a (11-20)-oriented ThTaN₃ surface [R3c] was studied in r²SCAN, where its ionization energy equals 5.17 eV. a (100)-oriented Y₃Pd₃Ga₈ surface [Immm] was studied in r²SCAN, where its work function equals 4.14 eV.